First-principles data

DFT-LDA predicts that the orthorhombic Ta$_3$CN$_2$ (010) surface (Amm2) (t$_{film}$ = 4.6 Å) has a work function φ of 4.4 eV.